{"formula": "Sr₂TiO₄:Pb (Ruddlesden-Popper structure, 2 Pb in place of Sr per 4 f.u.)", "case": "lowest-energy configuration found, relaxed to zero stress, space group P1̄", "xc": "PBEsol", "remark": "not checked against measurements", "lowest Γ-point optical phonon frequency (28-atom cell, no LO-TO splitting) [1/cm]": 58, "highest zone-centre optical phonon frequency in the 28-atom cell without LO-TO splitting [1/cm]": 801}
{"formula": "a single Ir adatom at a B step (with a triangular microfacet), with Mn in every second site of its edge, of Ir(111)", "xc": "RPBE", "remark": "the same calculation in r2SCAN+rVV10 missed its lab check on barriers; the adatom is metastable, as it's lower once it enters or rearranges the surface; the added element's arrangement is assumed", "upper-terrace diffusion barrier (hopping) [eV]": 0.359, "diffusion barrier for hopping along the lower step edge [eV]": 0.714, "downhill hopping barrier across the step, from the upper edge [eV]": 0.838, "EES (hopping), descent saddle relative to terrace saddle [eV]": 0.170, "Ea for step descent by exchange (initial state at the upper step edge) [eV]": 0.266, "Ehrlich–Schwoebel barrier for exchange (step-descent saddle energy minus terrace saddle energy) [eV]": -0.402}
{"formula": "bare W(110) slab", "case": "bis(ethylbenzene)molybdenum adsorbed, 1.13 nm² supercell", "xc": "r2SCAN+rVV10", "remark": "a lower, reacted state exists; crowded by its periodic images; the adsorbed molecule has a nearly broken bond", "closest approach of the molecule's Mo to any surface W atom [angstrom]": 2.65, "closest approach of the molecule's C to any surface W atom [angstrom]": 2.22, "maximum fractional increase in the molecule's Mo-C bond length upon adsorption [%]": 135, "net molecular charge in the adsorbed state (Bader partitioning) [e]": -1.42}
{"formula": "elementary step Al(CH₃)₂Cl* + * → Al(CH₃)₂* + Cl* on Mo(111)", "xc": "rev-vdW-DF2", "remark": "this method missed its lab check", "intrinsic activation energy of the surface step, from the adsorbed reactant [eV]": 0.27, "ETS relative to the gas-phase reactant [eV]": -3.01}
{"formula": "otherwise unpassivated Si(001)-(2×1) with Ge in the topmost layer", "case": "reaction C2H5* → H* + C2H4(g) (β-hydride elimination; the group's β H atom goes to a surface Ge atom that is two bonds from its site) at the two atoms of one dimer (Ge-C2H5 and Ge-H), 2.36 nm² surface cell", "xc": "HSE06-D3(BJ)//r2SCAN+rVV10", "remark": "not checked against measurements; a spin crossing wasn't calculated; a state with two lone dangling bonds may have a lower, spin-polarized form", "activation energy [eV]": 1.98, "backward barrier from the adsorbed products [eV]": 0.54}
{"formula": "gas-phase reaction Hf(N(CH3)2)3Cp + C6H5OH → Hf(OC6H5)(N(CH3)2)3 + CpH", "case": "second reactant: a molecular model of a phenolic hydroxyl; surface modeled: an oxidised carbon mask, or a resist", "xc": "ωB97M-V//ωB97X-D3(BJ)", "remark": "not checked against measurements", "enthalpy of reaction at 298 K [kJ mol⁻¹]": 4.6, "Gibbs free energy of the products relative to the reactants at 100 °C and 1 bar [kJ mol⁻¹]": -0.2, "Gibbs free energy of the products relative to the reactants at 200 °C and 1 bar [kJ mol⁻¹]": 0.0, "Gibbs free energy of the products relative to the reactants at 300 °C and 1 bar [kJ mol⁻¹]": 0.5, "Gibbs free energy of the products relative to the reactants at 400 °C and 1 bar [kJ mol⁻¹]": 1.2}
{"formula": "an isolated pair of neutral S and Fe atoms", "case": "lowest electronic state found, head-on collision, by centre-of-mass energy", "xc": "scalar-relativistic r2SCAN", "remark": "not checked against measurements", "minimum internuclear distance at a collision energy of 1000 eV [angstrom]": 0.4676, "minimum internuclear distance at a collision energy of 3000 eV [angstrom]": 0.3116}
{"formula": "2H-MoSe₂", "case": "Mo-site C (C_Mo)", "xc": "DD-RSH-CAM", "remark": "a charge may not be stable", "emission FWHM at room temperature for electron capture in charge state 0 [eV]": 0.23}
{"formula": "methylated a-SiO₂ (SiOCH model) with 2.8 Si-CH₃ and 1.4 OH per nm²", "case": "bis(ethylcyclopentadienyl)ruthenium adsorbed on a full inhibitor layer of 1,3-diisopropylimidazol-2-ylidene (bound by IiPr + H* → C9H17N2*; 0.7 per nm²), 1.45 nm² supercell", "xc": "rev-vdW-DF2//r2SCAN+rVV10", "remark": "not checked against measurements; one patch of a glass that a learned potential made; the slab may have a lower form", "adsorption energy of the intact molecule, negative when bound [eV]": -0.79}
{"formula": "bare Pt(111)", "case": "one impact of a neutral 6.8 eV Xe atom, incident at 30° from the normal, on a line that passes 1.75 Å from Pt at the top and 1.50 Å from Pt at the top, slab at 0 K, at the moment of the greatest force on the projectile", "xc": "r2SCAN+rVV10 on r2SCAN geometries", "remark": "not checked against measurements; one trajectory, not a mean", "system potential energy measured from that of the unperturbed target and the free projectile [eV]": 2.23}
{"formula": "bare Ru(0001) slab", "case": "reaction WCl5 → WCl3* + Cl* + Cl* (in which further bonds part too), cell footprint 1.01 nm², gas pressure set to 10 Pa", "xc": "transition-state theory on r2SCAN+rVV10", "remark": "this method missed its lab check on sticking probabilities; other bonds change too", "log10 of the net rate per site in s⁻¹ at 150 °C, for this reaction in the absence of competing ones": 4.1, "log10 of the net rate per site in s⁻¹ at 250 °C, for this reaction in the absence of competing ones": 4.1, "log10 of the net rate per site in s⁻¹ at 350 °C, for this reaction in the absence of competing ones": 4.0, "log10 of the net rate per site in s⁻¹ at 450 °C, for this reaction in the absence of competing ones": 4.0}
{"formula": "m-HfO₂", "case": "H–C defect pair (Hᵢ–C_O), charge 0, spin 1/2, on the O site with 3 Hf at a mean 2.08 Å, about C1 symmetry, nucleus: O with 4 Hf at 2.16 to 2.28 Å, 2.88 Å from the atom with the most spin", "xc": "r2SCAN on HSE06 geometries", "remark": "this charge is never the stable one; the sign means little, as η is near 1", "¹⁷O NQCC [MHz]": -0.78}
{"formula": "bcc Mo(110) / Al4-terminated Pnma Al3Ni(011) junction", "case": "stack given from the bottom upwards, 8:1 matched surface cells, coherency strain up to 2.2%, azimuthal misorientation 12° between successive crystals' close-packed rows", "xc": "r2SCAN + Landauer transport", "remark": "this method missed its lab check on sharp joins of pure metals; an idealized interface", "AR [fΩ m²]": 3.45, "average probability that an electron coming from the lower Mo is reflected [%]": 82.1, "mean electron reflection probability, upper Al₃Ni side [%]": 58.6, "Landauer conductance per unit area [×10¹⁵ S/m²]": 0.2039}
{"formula": "H/4H-SiC(0001̄) with bilayer steps", "case": "band of the Si-H stretch of SiH3 bonded to Si (3 modes per cell) at the reacting site after the step SiH2(g) + H* → SiH3* (at a surface Si atom at a step's edge; with very narrow terraces), cell area 2.6 nm²", "xc": "r2SCAN+rVV10", "remark": "not checked against measurements; the product may have lower forms", "infrared band strength per cell for out-of-plane polarisation [km/mol]": 47}
{"formula": "BAs", "sg": "F-43m", "case": "slip by 1/6[11-2] on (111), in the glide set", "xc": "PBEsol on r2SCAN geometries", "remark": "not checked against measurements", "unstable stacking fault energy γ_usf with relaxation only normal to the slip plane [mJ/m²]": 2378, "generalised stacking fault energy at complete slip, with relaxation restricted to the normal direction [mJ/m²]": 30.2}
{"formula": "interstitially incorporated Au in amorphous Ru₃₇Ta₃₇N₂₆", "case": "relaxation started from the biggest holes in the network, averaged over sites", "xc": "RPBE on r2SCAN geometries", "remark": "the same calculation in r2SCAN missed its lab check; a learned potential made the glass; single hops understate the barrier to diffusion", "minimum single-hop barrier [eV]": 1.36, "saddle-point energy of the lowest-barrier hop relative to bulk Au [eV]": 2.84}
{"formula": "otherwise H-passivated Si(001)-(2×1) surface", "case": "band of the antisymmetric Ge-H stretch of GeH3 bonded to Ge (2 modes per cell) at the reacting site before the step GeH3* → GeH* + H2(g) (at the two atoms of one dimer (Ge-GeH3 and Ge-H)), cell area 2.4 nm²", "xc": "PBEsol", "remark": "not checked against measurements; rough, from few k-points", "in-plane infrared intensity Ix + Iy per cell [km/mol]": 260}
{"formula": "Cu(111) (clean)", "case": "band of the rock of CH3 bonded to C (mixed with the C-C stretch of CH3 bonded to C; one mode per cell) at the reacting site after the step EtSH → SEt* + H* (EtSH dissociates at a bond to H), cell area 0.9 nm²", "xc": "PBEsol", "remark": "such values missed their lab check in r2SCAN+rVV10; the product may have lower forms", "ν̃_harm [1/cm]": 941}
{"formula": "amorphous In-Ga-Zn oxide (In:Ga:Zn = 1:4:1)", "case": "O atom (bonded to 1 In and 3 Ga; to 1 In and 2 Ga without the defect; 2.48 Å from the defect) at an O vacancy holding one H (charge -1; as H on metal; the missing O was bonded to 3 Ga; nearest metals Ga at 1.5 Å, Ga at 1.6 Å, Ga at 2.1 Å, Ga at 2.7 Å and Ga at 3.4 Å)", "xc": "LAK on r2SCAN geometries", "remark": "such values missed their lab check; a learned potential made the glass; metals trap two of the electrons, and in HSE06 such forms are almost never as stable as charge +1", "NQCC C_Q for ¹⁷O [MHz]": 3.11}
{"formula": "amorphous In-Zn-O with In:Zn = 1:1", "case": "O atom (bonded to 3 In and 1 Zn; 3.78 Å from the defect) at an O vacancy (charge 0; the missing O was bonded to 3 In; nearest metals In at 1.8 Å, In at 1.9 Å, In at 2.7 Å, Zn at 3.0 Å and Zn at 3.3 Å)", "xc": "LAK on r2SCAN geometries", "remark": "such values missed their lab check; a learned potential made the glass", "NQCC C_Q for ¹⁷O [MHz]": -2.37}
{"formula": "gaseous RhF5", "case": "10 Pa mixed with 100 Pa of N₂", "xc": "unimolecular rate theory on r2SCAN-D4//PBE0-D3(BJ)", "remark": "the same calculation in ωB97M-V missed its lab check on main-group rates", "decadic logarithm of the maximum total rate coefficient for single-step unimolecular decomposition in s⁻¹ at 100 °C": -9.2, "decadic logarithm of the maximum total rate coefficient for single-step unimolecular decomposition in s⁻¹ at 200 °C": -4.3, "decadic logarithm of the maximum total rate coefficient for single-step unimolecular decomposition in s⁻¹ at 300 °C": -1.3, "decadic logarithm of the maximum total rate coefficient for single-step unimolecular decomposition in s⁻¹ at 400 °C": 0.7, "temperature at which the upper bound on the total single-step unimolecular decomposition rate constant reaches 0.01 s⁻¹ [°C]": 275}
{"formula": "an interstitial O2 molecule in amorphous In-Ga-Zn oxide (In:Ga:Zn = 1:1:2)", "case": "at a site beside a void where it rests at charge 0 as a triplet O2 molecule, with O bonded to no metal, and O bonded to Zn at 2.36 Å, Zn at 2.44 Å, Fermi level at the conduction band minimum, against O2 gas", "xc": "DD-PBE0", "remark": "a learned potential made the glass; not checked against measurements, and a related check on crystals missed; without dispersion; one site in one model", "energy of formation for charge state 0 [eV]": 1.79, "energy of formation for charge state -1 [eV]": 0.71, "energy of formation for charge state -2 [eV]": -0.46}
{"formula": "an isolated pair of neutral P and Mn atoms", "case": "lowest electronic state found, relative to the separate atoms", "xc": "scalar-relativistic PBE0", "remark": "not checked against measurements", "potential energy of interaction with the atoms 1.8 Å apart [eV]": -0.317, "potential energy of interaction with the atoms 2 Å apart [eV]": -1.396}
{"formula": "polar o-phase HfO₂ with Zr on 25% of cation sites, the dopants occupying neighbouring cation planes one after another, perpendicular to the Pca2_1 c axis", "case": "fully relaxed Hf₂₄Zr₈O₆₄ supercell", "xc": "HSE06", "remark": "not checked against measurements", "Hill average of the bulk modulus, KH [GPa]": 219, "GH [GPa]": 117}
{"formula": "CuAu-I ordered In₀.₅Ga₀.₅As", "case": "H–vacancy defect pair (Hᵢ–V_As), In and Ga in alternate (001) planes (the real alloy is mostly random), charge 0, atom: As with 2 Ga at 2.41 to 2.49 Å and 2 In at 2.65 to 2.66 Å, 4.0 Å from the defect", "xc": "PBEsol ΔSCF on r2SCAN geometries", "remark": "such values missed their lab check; one k-point can split like atoms by about 0.3 eV", "As 3d core-electron binding energy shift (ΔCEBE) relative to the pristine lattice [eV]": 0.19}
{"formula": "Al/Rh-terminated RhAl(110) with adsorbed Al(CH₂CHCH₂)(C₂H₅)₂", "xc": "rev-vdW-DF2", "remark": "this method missed its lab check on binding energies", "harmonic Gibbs free energy of adsorption at 10 Pa and 200 °C [eV]": -0.83, "harmonic Gibbs free energy of adsorption at 10 Pa and 300 °C [eV]": -0.51, "harmonic Gibbs free energy of adsorption at 10 Pa and 400 °C [eV]": -0.19}
{"formula": "amorphous In-Ga-O with In:Ga = 1:5", "case": "Ga atom (bonded to 4 O; to 5 O without the defect; 2.14 Å from the defect) at an O vacancy (charge +2; the missing O was bonded to 3 Ga; nearest metals Ga at 2.1 Å, Ga at 2.6 Å, Ga at 2.7 Å, Ga at 3.1 Å and Ga at 3.4 Å)", "xc": "LAK on r2SCAN geometries", "remark": "such values missed their lab check; a learned potential made the glass; includes a lasting rearrangement of the glass", "⁷¹Ga NMR quadrupolar coupling parameter C_Q [MHz]": -21.8}
{"formula": "Pd5ZnP", "sg": "P4/mmm", "case": "r2SCAN structure", "xc": "r2SCAN + Boltzmann transport with a constant mean free path", "remark": "not checked against measurements", "transverse ordinary magnetoresistance Δρ/ρ0 (three-axis mean, B × mean free path = 100 T·nm) [%]": 1.1, "transverse ordinary magnetoresistance Δρ/ρ0 (three-axis mean, B × mean free path = 1000 T·nm) [%]": 34, "longitudinal Lorentz-force magnetoresistance Δρ/ρ0 (three-axis mean, B × mean free path = 100 T nm) [%]": 0.41, "longitudinal Lorentz-force magnetoresistance Δρ/ρ0 (three-axis mean, B × mean free path = 1000 T nm) [%]": 11}
{"formula": "LuAu2In", "sg": "Fm-3m", "xc": "PBEsol + Boltzmann transport with electron-phonon scattering", "remark": "the same calculation in r2SCAN missed its lab check on Hall coefficients for a constant mean free path; may not be converged; the phonons aren't converged", "ordinary RH (295 K, B → 0) [×10⁻¹⁰ m³/C]": 0.187, "phonon-limited Hall mobility μH at 295 K [cm2/V·s]": 1.1}
{"formula": "Co", "sg": "P6₃/mmc", "case": "free-standing 0.43 nm diameter [10-10] nanowire, 6 atoms in one repeat length", "xc": "r2SCAN on rescaled PBEsol geometries", "remark": "this method missed its lab check on elements' work functions", "work function [eV]": 3.97}
{"formula": "first transition state in the aqueous cleavage of the Si-O bond of Si(OH)3-OSi(OH)3 (a cluster model of SiO2) by acid hydrolysis with H3O⁺", "case": "4 further explicit waters, etchant at 1 mol/L, associative path; at this point: Si-O forms", "xc": "ωB97M-V/SMD//B3LYP-D4", "Wiberg bond index of the Si–O bond to the leaving group": 0.70, "net atomic charge of the silicon centre from intrinsic atomic orbitals [e]": 1.92, "IAO partial charge of the leaving oxygen atom [e]": -1.01, "WBI(Si–O, forming)": 0.21}
{"formula": "amorphous In-Zn-O with In:Zn = 1:5", "case": "O atom (bonded to 4 Zn; 2.62 Å from the defect) at an O vacancy (charge +2; the missing O was bonded to 4 Zn; nearest metals Zn at 1.9 Å, Zn at 2.0 Å, Zn at 2.1 Å, Zn at 2.5 Å and Zn at 2.9 Å)", "xc": "r2SCAN", "remark": "such values missed their lab check; a learned potential made the glass", "NQCC C_Q for ¹⁷O [MHz]": -1.88, "EFG asymmetry parameter η": 0.85}